Computed values

With a collision-limit estimate on CCSD(T)//PBE0-D3(BJ) with Lindemann falloff, we obtain for the gas-phase reaction Al(CH3CH(CH2)CH3)2F → Al(CH3CH(CH2)CH3)2 + F (remark: not checked against measurements) a common logarithm of an upper bound to k in s⁻¹ at 300 °C, N₂ bath gas at 100 Pa of -43.6.